DFT results

According to PBEsol on rescaled r²SCAN geometries, a free-standing 0.61 nm diameter [2-1-10] nanowire of titanium (P6_3/mmc, no. 194) (5 atoms per repeat) (remark: partly reconstructed from the ideal cut) has a largest atomic magnetic moment of 1.41 μB, a lowest atomic magnetic moment (negative if opposed to the largest) of -0.07 μB and a net sum of the atomic magnetic moments (per 5-atom cell) of 1.55 μB.
According to PBEsol on rescaled r²SCAN geometries, a free-standing 0.62 nm thick (110) film of cobalt monosilicide (P2_13, no. 198) (12 atomic layers, both faces Si-terminated and cut 0.58 Å above the next Co/Si layer, with 3.7 Cl atoms/nm² adsorbed in an ordered layer on the top face) (remark: functionals differ widely on its moments) has a largest atomic magnetic moment of 0.28 μB, a lowest atomic magnetic moment (negative if opposed to the largest) of 0.00 μB and a net sum of the atomic magnetic moments (per 17-atom cell) of 0.64 μB.
At the RPBE on rescaled r²SCAN geometries level, a free-standing 1.13 nm thick (11-20) film of molybdenum phosphide (P-6m2, no. 187) (7 atomic layers, with 5.6 N atoms/nm² adsorbed in an ordered layer on the top face) (remark: functionals differ widely on its moments) shows a largest atomic magnetic moment of 0.00 μB.
At the r2SCAN level, cleavage on the (210) plane of molybdenum (Im-3m, no. 229) (cut between atomic planes 0.70 Å apart) (remark: r2SCAN probably overstates the clean faces' magnetism) shows a largest atomic magnetic moment (at a rigid opening of 3.6 Å) of 0.67 μB and a largest atomic magnetic moment (rigidly separated, far apart) of 0.72 μB.
According to RPBE on rescaled r²SCAN geometries, a free-standing 1.76 nm thick (100) film of triniobium aluminide (Pm-3n, no. 223) (13 atomic layers, both faces Al/Nb-terminated) (remark: functionals differ widely on its moments) has a largest atomic magnetic moment of 0.00 μB.
According to PBEsol on rescaled r²SCAN geometries, a free-standing 1.88 nm thick (101) film of Os2Al3 (I4/mmm, no. 139) (31 atomic layers, both faces Al-terminated and cut 0.59 Å above the next Al layer) (remark: functionals differ widely on its moments) has a largest atomic magnetic moment of 0.00 μB.
At the r2SCAN level, cleavage through a sheet of Ni on Ir sites in the (111) plane of iridium (Fm-3m, no. 225) (3.91 Ni per nm² or 1 per 4 primitive cells of the plane, neutral cell, cut between atomic planes 2.22 Å apart) (remark: r2SCAN probably overstates the clean faces' magnetism) shows a largest atomic magnetic moment (at a rigid opening of 0.25 Å) of 1.10 μB, a largest atomic magnetic moment (at a rigid opening of 0.45 Å) of 1.10 μB, a largest atomic magnetic moment (at a rigid opening of 0.65 Å) of 1.09 μB, a largest atomic magnetic moment (at a rigid opening of 0.9 Å) of 1.07 μB, a largest atomic magnetic moment (at a rigid opening of 1.4 Å) of 1.05 μB and a largest atomic magnetic moment (at a rigid opening of 2.2 Å) of 1.02 μB.
At the RPBE on rescaled r²SCAN geometries level, a free-standing 1.94 nm diameter [110] nanowire of cobalt disilicide (Fm-3m, no. 225) (89 atoms per repeat, as Co30Si59) shows a largest atomic magnetic moment of 0.00 μB.
According to RPBE on rescaled r²SCAN geometries, a free-standing 0.82 nm diameter [0001] nanowire of VSi2 (P6222) (27 atoms per repeat, as V9Si18) has a largest atomic magnetic moment of 1.40 μB, a lowest atomic magnetic moment (negative if opposed to the largest) of -0.85 μB and a net sum of the atomic magnetic moments (per 27-atom cell) of 2.29 μB.
At the PBEsol on rescaled r²SCAN geometries level, a free-standing 0.58 nm diameter [001] nanowire of Ru2Si (Pnma, no. 62) (15 atoms per repeat, as Ru10Si5) (remark: partly reconstructed from the ideal cut; functionals differ widely on its moments) shows a largest atomic magnetic moment of 0.14 μB, a lowest atomic magnetic moment (negative if opposed to the largest) of -0.04 μB and a net sum of the atomic magnetic moments (per 15-atom cell) of 0.41 μB.
At the r2SCAN level, a free-standing 0.83 nm diameter [100] nanowire of OsAl (Pm-3m) (12 atoms per repeat, as Al6Os6) (remark: magnetic here, unlike the bulk, perhaps spuriously; functionals differ widely on its moments; its moments gain little, and may vanish with more k-points) shows a largest atomic magnetic moment of 0.30 μB, a lowest atomic magnetic moment (negative if opposed to the largest) of -0.18 μB and a net sum of the atomic magnetic moments (per 12-atom cell) of 0.37 μB.
At the r2SCAN level, cleavage through a sheet of interstitial H in the (0001) plane of SiC (P63mc) (4H polytype, 6.1 H per nm² or 1 per 2 primitive cells of the plane, neutral cell, cut between atomic planes 1.89 Å apart, with Si outermost on one side and C on the other) shows a largest atomic magnetic moment (at a rigid opening of 0.9 Å) of 0.08 μB, a largest atomic magnetic moment (at a rigid opening of 1.4 Å) of 0.28 μB and a largest atomic magnetic moment (at a rigid opening of 2.2 Å) of 0.40 μB.
According to RPBE on rescaled r²SCAN geometries, a free-standing 1.66 nm thick (101) film of IrSi (Pnma) (24 atomic layers, both faces Ir-terminated and cut 0.21 Å above the next Si layer) (remark: functionals differ widely on its moments) has a largest atomic magnetic moment of 0.00 μB.
At the PBEsol on rescaled r²SCAN geometries level, a free-standing 1.18 nm diameter [2-1-10] nanowire of niobium disilicide (P6_222, no. 180) (36 atoms per repeat, as Nb12Si24) (remark: partly reconstructed from the ideal cut; functionals differ widely on its moments; its moments gain little, and may vanish with more k-points) shows a largest atomic magnetic moment of 0.08 μB, a lowest atomic magnetic moment (negative if opposed to the largest) of -0.02 μB and a net sum of the atomic magnetic moments (per 36-atom cell) of 0.11 μB.
At the r²SCAN on rescaled PBEsol geometries level, a free-standing 1.7 nm thick (10-10) film of cobalt (P6_3/mmc, no. 194) (16 atomic layers, both faces Co-terminated and cut 0.71 Å above the next layer) shows a largest atomic magnetic moment of 1.96 μB, a lowest atomic magnetic moment (negative if opposed to the largest) of 1.80 μB and a net sum of the atomic magnetic moments (per 16-atom cell) of 29.28 μB.